Computed values

With r2SCAN+rVV10, we obtain for a (100)-oriented Tl$_2$GeTe$_4$ surface (Pnma, orthorhombic) an ionisation energy of 4.84 eV.

With r2SCAN+rVV10, we obtain for a (001) slab of Tc₂Se₃S (P1̄, triclinic) an ionisation energy of 5.53 eV.

Calculations on a (110)-oriented SnIn$_2$MgN$_4$ surface (Pmn2$_1$, orthorhombic) with r2SCAN meta-GGA yield an ionisation energy of 5.19 eV.

With r2SCAN meta-GGA, we obtain for a (100)-oriented orthorhombic lanthanum lutetium oxide surface an ionisation energy of 5.46 eV.